DFT results

- PdZnLa2O6 [P21/c], at 300 K: r²SCAN lattice thermal conductivity κ_L 3.9 W/m-K, lattice thermal conductivity without isotope scattering 3.9 W/m-K, lattice thermal conductivity at a crystallite size of 100 nm 2.8 W/m-K, thermal diffusivity due to phonons 1.4 mm²/s, volumetric heat capacity at constant volume 2.72 MJ/(m³ K), mode-heat-capacity-weighted average anharmonic linewidth as a percentage of frequency 2.8
- MgFeCrO4 [P4122], at 300 K: r2SCAN+U lattice thermal conductivity κ_L 28 W/m-K, lattice thermal conductivity without isotope scattering 28 W/m-K, lattice thermal conductivity at a crystallite size of 100 nm 10 W/m-K, thermal diffusivity due to phonons 9.6 mm²/s, volumetric heat capacity at constant volume 2.88 MJ/(m³ K), mode-heat-capacity-weighted average anharmonic linewidth as a percentage of frequency 0.97
- Ca2SiF8 [C2/m], at 600 K: r²SCAN lattice contribution to the thermal conductivity parallel to a 2.0 W/m-K, LTC along the b-axis 1.8 W/m-K, c-axis phonon thermal conductivity k_ph 2.6 W/m-K
- magnesium hydrogen selenite (Mg(HSeO3)2) [P21/c], at 300 K: r²SCAN lattice contribution to the thermal conductivity parallel to a 3.6 W/m-K, LTC along the b-axis 2.6 W/m-K, c-axis phonon thermal conductivity k_ph 3.3 W/m-K
- YGd7O12 [I212121], at 600 K: r²SCAN lattice thermal conductivity κ_L 4.6 W/m-K, lattice thermal conductivity without isotope scattering 4.6 W/m-K, lattice thermal conductivity at a crystallite size of 100 nm 2.9 W/m-K, thermal diffusivity due to phonons 1.8 mm²/s, volumetric heat capacity at constant volume 2.52 MJ/(m³ K), mode-heat-capacity-weighted average anharmonic linewidth as a percentage of frequency 3.5
- WSrN3 [P1], at 600 K: r²SCAN lattice thermal conductivity κ_L 3.4 W/m-K, lattice thermal conductivity without isotope scattering 3.4 W/m-K, lattice thermal conductivity at a crystallite size of 100 nm 2.7 W/m-K, thermal diffusivity due to phonons 1.3 mm²/s, volumetric heat capacity at constant volume 2.62 MJ/(m³ K), mode-heat-capacity-weighted average anharmonic linewidth as a percentage of frequency 3.1
- scandium tellurite (Sc2(TeO3)3) [P63/m], at 300 K: r²SCAN lattice contribution to the thermal conductivity parallel to a 1.1 W/m-K, LTC along the b-axis 1.1 W/m-K, c-axis phonon thermal conductivity k_ph 3.0 W/m-K
- CuGa3As2Se2 [P-4m2], at 300 K: r²SCAN lattice contribution to the thermal conductivity parallel to a 12 W/m-K, LTC along the b-axis 12 W/m-K, c-axis phonon thermal conductivity k_ph 7.3 W/m-K
- Ti2Y2O5Se2 [I4/mmm], at 300 K: r²SCAN lattice thermal conductivity κ_L 5.8 W/m-K, lattice thermal conductivity without isotope scattering 5.8 W/m-K, lattice thermal conductivity at a crystallite size of 100 nm 4.5 W/m-K, thermal diffusivity due to phonons 2.7 mm²/s, volumetric heat capacity at constant volume 2.17 MJ/(m³ K), mode-heat-capacity-weighted average anharmonic linewidth as a percentage of frequency 3.2
- P2S7 [P-1], at 300 K: r2SCAN+rVV10 lattice contribution to the thermal conductivity parallel to a 1.1 W/m-K, LTC along the b-axis 1.2 W/m-K, c-axis phonon thermal conductivity k_ph 1.4 W/m-K
- Zr3BaO4F6 [Fm-3m], at 300 K: r²SCAN lattice thermal conductivity κ_L 4.0 W/m-K, lattice thermal conductivity without isotope scattering 4.1 W/m-K, lattice thermal conductivity at a crystallite size of 100 nm 3.0 W/m-K, thermal diffusivity due to phonons 1.4 mm²/s, volumetric heat capacity at constant volume 2.79 MJ/(m³ K), mode-heat-capacity-weighted average anharmonic linewidth as a percentage of frequency 1.7
- SrPtTeO6 [P312], at 600 K: r²SCAN lattice thermal conductivity κ_L 4.7 W/m-K, lattice thermal conductivity without isotope scattering 4.8 W/m-K, lattice thermal conductivity at a crystallite size of 100 nm 3.7 W/m-K, thermal diffusivity due to phonons 1.8 mm²/s, volumetric heat capacity at constant volume 2.67 MJ/(m³ K), mode-heat-capacity-weighted average anharmonic linewidth as a percentage of frequency 1.7
- Al3CrS6 [R3], at 300 K: r²SCAN lattice thermal conductivity κ_L 7.0 W/m-K, lattice thermal conductivity without isotope scattering 7.0 W/m-K, lattice thermal conductivity at a crystallite size of 100 nm 4.7 W/m-K, thermal diffusivity due to phonons 3.4 mm²/s, volumetric heat capacity at constant volume 2.02 MJ/(m³ K), mode-heat-capacity-weighted average anharmonic linewidth as a percentage of frequency 1.4
- aluminogermanate sodalite Al3Li4Ge3O12Cl, at 600 K: r²SCAN lattice thermal conductivity κ_L 3.7 W/m-K, lattice thermal conductivity without isotope scattering 3.7 W/m-K, lattice thermal conductivity at a crystallite size of 100 nm 2.7 W/m-K, thermal diffusivity due to phonons 1.4 mm²/s, volumetric heat capacity at constant volume 2.69 MJ/(m³ K), mode-heat-capacity-weighted average anharmonic linewidth as a percentage of frequency 4.8
- ScGaCr2O6 [R3], at 600 K: r2SCAN+U lattice contribution to the thermal conductivity parallel to a 7.6 W/m-K, LTC along the b-axis 7.6 W/m-K, c-axis phonon thermal conductivity k_ph 7.2 W/m-K
- NaGe2VO6 [C2/c], at 600 K: r2SCAN+U lattice thermal conductivity κ_L 2.7 W/m-K, lattice thermal conductivity without isotope scattering 2.7 W/m-K, lattice thermal conductivity at a crystallite size of 100 nm 2.4 W/m-K, thermal diffusivity due to phonons 0.83 mm²/s, volumetric heat capacity at constant volume 3.26 MJ/(m³ K), mode-heat-capacity-weighted average anharmonic linewidth as a percentage of frequency 4.9